Simulation summary

monoclinic FeIr$_2$ (C2/m) (↑↑↓) was studied in r2SCAN, where its net magnetization equals 0.36 μ_B/atom.